Calculated properties

C7H9LiO9S (P-1) by DFT-HSE06 => calculated smallest direct gap 3.17 eV, bandgap calculated with spin–orbit coupling (SOC) 3.17 eV
MgSrRb2H6 (No. 225) by DFT-HSE06 => calculated smallest direct gap 4.28 eV, bandgap calculated with spin–orbit coupling (SOC) 3.94 eV
RuK2Te3O12 (No. 166) by DFT-r2SCAN => calculated smallest direct gap 0.97 eV, bandgap calculated with spin–orbit coupling (SOC) 0.92 eV
RhRbCs2O2 (No. 58) by r2SCAN+rVV10 => calculated smallest direct gap 1.73 eV
C15H23NO5 (No. 1) by r2SCAN+rVV10 => calculated smallest direct gap 2.50 eV
CuK2Cl2F2 (No. 64) by DFT-HSE06 => calculated smallest direct gap 4.22 eV
PtAgCl6 (No. 15) by DFT-HSE06 => calculated smallest direct gap 0.81 eV
TbHS (No. 187) by DFT-r2SCAN (remark: 4f levels left out) => calculated smallest direct gap 2.61 eV
HfLi2S3 (No. 12) by DFT-HSE06 => calculated smallest direct gap 2.65 eV, bandgap calculated with spin–orbit coupling (SOC) 2.54 eV, calculated minimum vertical band gap in the presence of SOC 2.65 eV
TbTlS2 (No. 166) by DFT-HSE06 (remark: 4f levels left out) => calculated smallest direct gap 3.17 eV, bandgap calculated with spin–orbit coupling (SOC) 2.00 eV, calculated minimum vertical band gap in the presence of SOC 3.12 eV
Pd2ZnRb2O6 (No. 12) by DFT-HSE06 => calculated smallest direct gap 2.99 eV, bandgap calculated with spin–orbit coupling (SOC) 2.97 eV
Sr4B2O8 (No. 2) by DFT-HSE06 => calculated smallest direct gap 4.90 eV, bandgap calculated with spin–orbit coupling (SOC) 4.88 eV
Sb2Te2S (No. 62) by DFT-HSE06 => calculated smallest direct gap 0.44 eV, bandgap calculated with spin–orbit coupling (SOC) 0.37 eV, calculated minimum vertical band gap in the presence of SOC 0.43 eV
TlSr2OsO6 (P1) by DFT-r2SCAN => calculated smallest direct gap 0.21 eV, bandgap calculated with spin–orbit coupling (SOC) 0.09 eV
UPdPbO6 (No. 163) by DFT-HSE06 => calculated smallest direct gap 2.42 eV, bandgap calculated with spin–orbit coupling (SOC) 2.33 eV, calculated minimum vertical band gap in the presence of SOC 2.35 eV
Na2CdTiO4 (I-4) by DFT-HSE06 => calculated smallest direct gap 4.89 eV, bandgap calculated with spin–orbit coupling (SOC) 4.35 eV
WFrF6 (No. 15) by r2SCAN+U => calculated smallest direct gap 2.12 eV, bandgap calculated with spin–orbit coupling (SOC) 2.06 eV
GeSiO4 (P3121) by GW (G0W0@r2SCAN) => calculated smallest direct gap 8.29 eV, quasi-particle pole strength at the valence band top 0.81, Z(CBM) 0.86, bandgap calculated with spin–orbit coupling (SOC) 8.19 eV, calculated minimum vertical band gap in the presence of SOC 8.29 eV
Y2CeRb3S6 (No. 12) by DFT-HSE06 => calculated smallest direct gap 2.95 eV
Sn2FeMgO6 (No. 1) by DFT-HSE06 => calculated smallest direct gap 1.63 eV, bandgap calculated with spin–orbit coupling (SOC) 1.63 eV
TiTa3P6O24 (No. 1) by DFT-HSE06 => calculated smallest direct gap 2.08 eV, bandgap calculated with spin–orbit coupling (SOC) 1.99 eV
C18H54B2P2Si4 (No. 2) by DFT-HSE06 => calculated smallest direct gap 6.74 eV, bandgap calculated with spin–orbit coupling (SOC) 6.69 eV
C12H34Gd2N2O26P4 (P-1) by DFT-HSE06 => calculated smallest direct gap 5.57 eV
Rb8O3Cl2 (No. 12) by DFT-HSE06 => calculated smallest direct gap 1.96 eV, bandgap calculated with spin–orbit coupling (SOC) 1.92 eV